## Hf3ZrC4 in Pm-3m
r2SCAN results
V/N: 12.6 Å3/atom